[r2SCAN meta-GGA] Pd2AgZn (I4/mmm, no. 139), spin-orbit: if heavy (remark: relaxed again into space group Fm-3m): ρph(300 K) along the best-conducting direction (r2SCAN, SOC-corrected where applicable) = 3.24 uOhm cm, ratio of worst-direction to best-direction resistivity in r2SCAN, after any SOC correction = 1.00, phonon-limited resistivity at 77 K from the Ziman formula (r2SCAN, including any spin-orbit correction) = 0.63 uOhm cm, d ln ρe-ph/dT at room temperature (r2SCAN, SOC-corrected where applicable) = 0.349 % per K, Drude relaxation time at room temperature = 43.2 fs, intraband plasma energy at the r2SCAN level = 5.91 eV
[r2SCAN meta-GGA] BaMgZn12 (Fm-3c, no. 226), spin-orbit: if heavy: ρph(300 K) along the best-conducting direction (r2SCAN, SOC-corrected where applicable) = 24.09 uOhm cm, ratio of worst-direction to best-direction resistivity in r2SCAN, after any SOC correction = 1.00, phonon-limited electrical resistivity at 77 K from the Ziman formula = 4.47 uOhm cm, d ln ρe-ph/dT at room temperature (r2SCAN, SOC-corrected where applicable) = 0.352 % per K, Drude relaxation time at room temperature (r2SCAN, with any spin-orbit correction) = 15.8 fs, plasma frequency (r2SCAN, with any SOC correction) = 3.59 eV
[r2SCAN meta-GGA] Nb9O8N (P4/mmm, no. 123), spin-orbit: if heavy: ρph(300 K) along the best-conducting direction (r2SCAN, SOC-corrected where applicable) = 23.25 uOhm cm, ratio of worst-direction to best-direction resistivity in r2SCAN, after any SOC correction = 1.12, phonon-limited resistivity at 77 K from the Ziman formula (r2SCAN, including any spin-orbit correction) = 2.58 uOhm cm, d ln ρe-ph/dT at room temperature (r2SCAN, SOC-corrected where applicable) = 0.395 % per K, Drude relaxation time at room temperature = 9.7 fs, intraband plasma energy at the r2SCAN level = 4.59 eV
[r2SCAN meta-GGA] Sc2TiB4N (R-3m, no. 166), spin-orbit: if heavy: ρph(300 K) along the best-conducting direction (r2SCAN, SOC-corrected where applicable) = 12.89 uOhm cm, ratio of worst-direction to best-direction resistivity in r2SCAN, after any SOC correction = 1.48, phonon-limited resistivity at 77 K from the Ziman formula (r2SCAN, including any spin-orbit correction) = 0.32 uOhm cm, d ln ρe-ph/dT at room temperature (r2SCAN, SOC-corrected where applicable) = 0.557 % per K, Drude relaxation time at room temperature (r2SCAN, with any spin-orbit correction) = 23.0 fs, plasma frequency (r2SCAN, with any SOC correction) = 3.84 eV
[r2SCAN meta-GGA] Sc3SiSe2 (P-3m1, no. 164), spin-orbit: if heavy: ρph(300 K) along the best-conducting direction (r2SCAN, SOC-corrected where applicable) = 26.33 uOhm cm, ratio of worst-direction to best-direction resistivity in r2SCAN, after any SOC correction = 1.10, phonon-limited electrical resistivity at 77 K from the Ziman formula = 3.86 uOhm cm, d ln ρe-ph/dT at room temperature (r2SCAN, SOC-corrected where applicable) = 0.371 % per K, Drude relaxation time at room temperature (r2SCAN, with any spin-orbit correction) = 11.6 fs, plasma frequency (r2SCAN, with any SOC correction) = 3.88 eV
[r2SCAN meta-GGA] CuAl2 (P4/mmm): ρph(300 K) along the best-conducting direction (r2SCAN, SOC-corrected where applicable) = 4.70 uOhm cm
[r2SCAN meta-GGA] MgSi (P21/m, no. 11): ρph(300 K) along the best-conducting direction (r2SCAN, SOC-corrected where applicable) = 29.87 uOhm cm
[r2SCAN meta-GGA] V4MoC4 (I4/m), spin-orbit: if heavy: ρph(300 K) along the best-conducting direction (r2SCAN, SOC-corrected where applicable) = 41.09 uOhm cm, ratio of worst-direction to best-direction resistivity in r2SCAN, after any SOC correction = 1.01, phonon-limited resistivity at 77 K from the Ziman formula (r2SCAN, including any spin-orbit correction) = 3.81 uOhm cm, phonon-limited TCR at room temperature = 0.442 % per K, Drude relaxation time at room temperature (r2SCAN, with any spin-orbit correction) = 9.0 fs, plasma frequency (r2SCAN, with any SOC correction) = 3.63 eV
[r2SCAN meta-GGA] MoTcB4 (Pmmn, no. 59), spin-orbit: if heavy: ρph(300 K) along the best-conducting direction (r2SCAN, SOC-corrected where applicable) = 5.31 uOhm cm, ratio of worst-direction to best-direction resistivity in r2SCAN, after any SOC correction = 5.41, phonon-limited electrical resistivity at 77 K from the Ziman formula = 0.61 uOhm cm, d ln ρe-ph/dT at room temperature (r2SCAN, SOC-corrected where applicable) = 0.484 % per K, Drude relaxation time at room temperature (r2SCAN, with any spin-orbit correction) = 21.0 fs, plasma frequency (r2SCAN, with any SOC correction) = 4.61 eV
[r2SCAN meta-GGA] C15 MgZn2, spin-orbit: if heavy: ρph(300 K) along the best-conducting direction (r2SCAN, SOC-corrected where applicable) = 6.45 uOhm cm, ratio of worst-direction to best-direction resistivity in r2SCAN, after any SOC correction = 1.00, phonon-limited resistivity at 77 K from the Ziman formula (r2SCAN, including any spin-orbit correction) = 1.03 uOhm cm, d ln ρe-ph/dT at room temperature (r2SCAN, SOC-corrected where applicable) = 0.361 % per K, Drude relaxation time at room temperature (r2SCAN, with any spin-orbit correction) = 18.9 fs, plasma frequency (r2SCAN, with any SOC correction) = 6.34 eV
[r2SCAN meta-GGA] Li3Pd2Be13 (P-6m2), spin-orbit: if heavy: ρph(300 K) along the best-conducting direction (r2SCAN, SOC-corrected where applicable) = 28.84 uOhm cm, ratio of worst-direction to best-direction resistivity in r2SCAN, after any SOC correction = 2.62, phonon-limited resistivity at 77 K from the Ziman formula (r2SCAN, including any spin-orbit correction) = 1.89 uOhm cm, phonon-limited TCR at room temperature = 0.493 % per K, Drude relaxation time at room temperature (r2SCAN, with any spin-orbit correction) = 9.2 fs, plasma frequency (r2SCAN, with any SOC correction) = 3.83 eV
[r2SCAN meta-GGA] Pt2Mo-type MoNi2 (Immm), spin-orbit: if heavy: ρph(300 K) along the best-conducting direction (r2SCAN, SOC-corrected where applicable) = 11.52 uOhm cm, ratio of worst-direction to best-direction resistivity in r2SCAN, after any SOC correction = 2.22, phonon-limited resistivity at 77 K from the Ziman formula (r2SCAN, including any spin-orbit correction) = 1.89 uOhm cm, d ln ρe-ph/dT at room temperature (r2SCAN, SOC-corrected where applicable) = 0.377 % per K, Drude relaxation time at room temperature (r2SCAN, with any spin-orbit correction) = 10.4 fs, plasma frequency (r2SCAN, with any SOC correction) = 5.43 eV
[r2SCAN meta-GGA] rock-salt ZrN (Fm-3m, no. 225), spin-orbit: if heavy: ρph(300 K) along the best-conducting direction (r2SCAN, SOC-corrected where applicable) = 14.20 uOhm cm, ratio of worst-direction to best-direction resistivity in r2SCAN, after any SOC correction = 1.00, phonon-limited resistivity at 77 K from the Ziman formula (r2SCAN, including any spin-orbit correction) = 1.37 uOhm cm, d ln ρe-ph/dT at room temperature (r2SCAN, SOC-corrected where applicable) = 0.421 % per K, Drude relaxation time at room temperature (r2SCAN, with any spin-orbit correction) = 4.4 fs, plasma frequency (r2SCAN, with any SOC correction) = 8.90 eV
[r2SCAN meta-GGA] Sc2B3O (R-3m, no. 166), spin-orbit: if heavy: ρph(300 K) along the best-conducting direction (r2SCAN, SOC-corrected where applicable) = 17.68 uOhm cm, ratio of worst-direction to best-direction resistivity in r2SCAN, after any SOC correction = 36.33, phonon-limited resistivity at 77 K from the Ziman formula (r2SCAN, including any spin-orbit correction) = 1.18 uOhm cm, phonon-limited TCR at room temperature = 0.514 % per K, Drude relaxation time at room temperature (r2SCAN, with any spin-orbit correction) = 16.2 fs, plasma frequency (r2SCAN, with any SOC correction) = 3.39 eV
[r2SCAN meta-GGA] Sc2AsSe (P4/mmm, no. 123), spin-orbit: if heavy: ρph(300 K) along the best-conducting direction (r2SCAN, SOC-corrected where applicable) = 18.74 uOhm cm, ratio of worst-direction to best-direction resistivity in r2SCAN, after any SOC correction = 1.13, phonon-limited electrical resistivity at 77 K from the Ziman formula = 2.51 uOhm cm, d ln ρe-ph/dT at room temperature (r2SCAN, SOC-corrected where applicable) = 0.373 % per K, Drude relaxation time at room temperature (r2SCAN, with any spin-orbit correction) = 11.1 fs, plasma frequency (r2SCAN, with any SOC correction) = 4.67 eV
[r2SCAN meta-GGA] Sc2MgB6 (Cmmm, no. 65): ρph(300 K) along the best-conducting direction (r2SCAN, SOC-corrected where applicable) = 6.79 uOhm cm
[r2SCAN meta-GGA] TiBeSi (P63/mmc, no. 194), spin-orbit: if heavy: ρph(300 K) along the best-conducting direction (r2SCAN, SOC-corrected where applicable) = 10.58 uOhm cm, ratio of worst-direction to best-direction resistivity in r2SCAN, after any SOC correction = 1.42, phonon-limited resistivity at 77 K from the Ziman formula (r2SCAN, including any spin-orbit correction) = 0.97 uOhm cm, d ln ρe-ph/dT at room temperature (r2SCAN, SOC-corrected where applicable) = 0.436 % per K, Drude relaxation time at room temperature (r2SCAN, with any spin-orbit correction) = 32.7 fs, plasma frequency (r2SCAN, with any SOC correction) = 3.37 eV
[r2SCAN meta-GGA] Fe4Co4Al5Si3 (P-43m, no. 215), spin-orbit: if heavy: ρph(300 K) along the best-conducting direction (r2SCAN, SOC-corrected where applicable) = 2.58 uOhm cm, ratio of worst-direction to best-direction resistivity in r2SCAN, after any SOC correction = 1.00, phonon-limited resistivity at 77 K from the Ziman formula (r2SCAN, including any spin-orbit correction) = 0.16 uOhm cm, d ln ρe-ph/dT at room temperature (r2SCAN, SOC-corrected where applicable) = 0.457 % per K, Drude relaxation time at room temperature (r2SCAN, with any spin-orbit correction) = 135.3 fs, plasma frequency (r2SCAN, with any SOC correction) = 3.75 eV
[r2SCAN meta-GGA] Be16BC7 (Fm-3m, no. 225), spin-orbit: if heavy: ρph(300 K) along the best-conducting direction (r2SCAN, SOC-corrected where applicable) = 13.41 uOhm cm, ratio of worst-direction to best-direction resistivity in r2SCAN, after any SOC correction = 1.00, phonon-limited resistivity at 77 K from the Ziman formula (r2SCAN, including any spin-orbit correction) = 0.13 uOhm cm, phonon-limited TCR at room temperature = 0.705 % per K, Drude relaxation time at room temperature (r2SCAN, with any spin-orbit correction) = 26.9 fs, plasma frequency (r2SCAN, with any SOC correction) = 3.68 eV
[r2SCAN meta-GGA] Y5GaSe4 (I4/m), spin-orbit: if heavy: ρph(300 K) along the best-conducting direction (r2SCAN, SOC-corrected where applicable) = 24.25 uOhm cm, ratio of worst-direction to best-direction resistivity in r2SCAN, after any SOC correction = 1.26, phonon-limited resistivity at 77 K from the Ziman formula (r2SCAN, including any spin-orbit correction) = 4.51 uOhm cm, d ln ρe-ph/dT at room temperature (r2SCAN, SOC-corrected where applicable) = 0.358 % per K, Drude relaxation time at room temperature (r2SCAN, with any spin-orbit correction) = 12.2 fs, intraband plasma energy at the r2SCAN level = 3.77 eV
[r2SCAN meta-GGA] rock-salt InAs: ρph(300 K) along the best-conducting direction (r2SCAN, SOC-corrected where applicable) = 33.95 uOhm cm
[r2SCAN meta-GGA] ScGe (Cmcm), spin-orbit: if heavy: ρph(300 K) along the best-conducting direction (r2SCAN, SOC-corrected where applicable) = 10.93 uOhm cm, ratio of worst-direction to best-direction resistivity in r2SCAN, after any SOC correction = 5.73, phonon-limited resistivity at 77 K from the Ziman formula (r2SCAN, including any spin-orbit correction) = 2.67 uOhm cm, d ln ρe-ph/dT at room temperature (r2SCAN, SOC-corrected where applicable) = 0.377 % per K, Drude relaxation time at room temperature = 14.2 fs, intraband plasma energy at the r2SCAN level = 3.98 eV
[r2SCAN meta-GGA] Y3Se4 (Cmmm, no. 65), spin-orbit: if heavy: ρph(300 K) along the best-conducting direction (r2SCAN, SOC-corrected where applicable) = 27.93 uOhm cm, ratio of worst-direction to best-direction resistivity in r2SCAN, after any SOC correction = 1.13, phonon-limited electrical resistivity at 77 K from the Ziman formula = 4.74 uOhm cm, d ln ρe-ph/dT at room temperature (r2SCAN, SOC-corrected where applicable) = 0.358 % per K, Drude relaxation time at room temperature (r2SCAN, with any spin-orbit correction) = 13.4 fs, plasma frequency (r2SCAN, with any SOC correction) = 3.51 eV
[r2SCAN meta-GGA] Fe5Co5Al6Si4 (I-4, no. 82), spin-orbit: if heavy: ρph(300 K) along the best-conducting direction (r2SCAN, SOC-corrected where applicable) = 2.43 uOhm cm, ratio of worst-direction to best-direction resistivity in r2SCAN, after any SOC correction = 1.03, phonon-limited resistivity at 77 K from the Ziman formula (r2SCAN, including any spin-orbit correction) = 0.15 uOhm cm, d ln ρe-ph/dT at room temperature (r2SCAN, SOC-corrected where applicable) = 0.456 % per K, Drude relaxation time at room temperature (r2SCAN, with any spin-orbit correction) = 160.5 fs, plasma frequency (r2SCAN, with any SOC correction) = 3.51 eV
[r2SCAN meta-GGA] NiP2 (Pnnm, no. 58), spin-orbit: if heavy: ρph(300 K) along the best-conducting direction (r2SCAN, SOC-corrected where applicable) = 15.35 uOhm cm, ratio of worst-direction to best-direction resistivity in r2SCAN, after any SOC correction = 1.36, phonon-limited electrical resistivity at 77 K from the Ziman formula = 1.39 uOhm cm, d ln ρe-ph/dT at room temperature (r2SCAN, SOC-corrected where applicable) = 0.429 % per K, Drude relaxation time at room temperature (r2SCAN, with any spin-orbit correction) = 41.5 fs, plasma frequency (r2SCAN, with any SOC correction) = 2.58 eV
[r2SCAN meta-GGA] YAlSi (Cmcm, no. 63), spin-orbit: if heavy: ρph(300 K) along the best-conducting direction (r2SCAN, SOC-corrected where applicable) = 11.42 uOhm cm, ratio of worst-direction to best-direction resistivity in r2SCAN, after any SOC correction = 2.61, phonon-limited resistivity at 77 K from the Ziman formula (r2SCAN, including any spin-orbit correction) = 1.64 uOhm cm, d ln ρe-ph/dT at room temperature (r2SCAN, SOC-corrected where applicable) = 0.392 % per K, Drude relaxation time at room temperature (r2SCAN, with any spin-orbit correction) = 16.6 fs, plasma frequency (r2SCAN, with any SOC correction) = 4.33 eV
[r2SCAN meta-GGA] ordered YGa0.5Al2.5 (Amm2, no. 38), spin-orbit: if heavy: ρph(300 K) along the best-conducting direction (r2SCAN, SOC-corrected where applicable) = 10.16 uOhm cm, ratio of worst-direction to best-direction resistivity in r2SCAN, after any SOC correction = 2.81, phonon-limited electrical resistivity at 77 K from the Ziman formula = 2.11 uOhm cm, d ln ρe-ph/dT at room temperature (r2SCAN, SOC-corrected where applicable) = 0.384 % per K, Drude relaxation time at room temperature (r2SCAN, with any spin-orbit correction) = 15.0 fs, plasma frequency (r2SCAN, with any SOC correction) = 4.35 eV
[r2SCAN meta-GGA] Zr2Rh (I4/mmm, no. 139), spin-orbit: if heavy: ρph(300 K) along the best-conducting direction (r2SCAN, SOC-corrected where applicable) = 29.11 uOhm cm, ratio of worst-direction to best-direction resistivity in r2SCAN, after any SOC correction = 1.50, phonon-limited resistivity at 77 K from the Ziman formula (r2SCAN, including any spin-orbit correction) = 5.85 uOhm cm, d ln ρe-ph/dT at room temperature (r2SCAN, SOC-corrected where applicable) = 0.353 % per K, Drude relaxation time at room temperature (r2SCAN, with any spin-orbit correction) = 9.0 fs, plasma frequency (r2SCAN, with any SOC correction) = 4.08 eV
[r2SCAN meta-GGA] CaCu2Al (R-3m, no. 166): ρph(300 K) along the best-conducting direction (r2SCAN, SOC-corrected where applicable) = 4.86 uOhm cm
[r2SCAN meta-GGA] NaYB8 (Cmmm, no. 65), spin-orbit: if heavy: ρph(300 K) along the best-conducting direction (r2SCAN, SOC-corrected where applicable) = 18.97 uOhm cm, ratio of worst-direction to best-direction resistivity in r2SCAN, after any SOC correction = 2.10, phonon-limited resistivity at 77 K from the Ziman formula (r2SCAN, including any spin-orbit correction) = 2.63 uOhm cm, phonon-limited TCR at room temperature = 0.490 % per K, Drude relaxation time at room temperature (r2SCAN, with any spin-orbit correction) = 20.7 fs, plasma frequency (r2SCAN, with any SOC correction) = 2.87 eV
[r2SCAN meta-GGA] Mo10Si5P (I422): ρph(300 K) along the best-conducting direction (r2SCAN, SOC-corrected where applicable) = 62.51 uOhm cm
[r2SCAN meta-GGA] ScCu7As (P4/nmm, no. 129), spin-orbit: if heavy: ρph(300 K) along the best-conducting direction (r2SCAN, SOC-corrected where applicable) = 9.38 uOhm cm, ratio of worst-direction to best-direction resistivity in r2SCAN, after any SOC correction = 2.71, phonon-limited resistivity at 77 K from the Ziman formula (r2SCAN, including any spin-orbit correction) = 1.75 uOhm cm, d ln ρe-ph/dT at room temperature (r2SCAN, SOC-corrected where applicable) = 0.366 % per K, Drude relaxation time at room temperature (r2SCAN, with any spin-orbit correction) = 17.8 fs, plasma frequency (r2SCAN, with any SOC correction) = 4.81 eV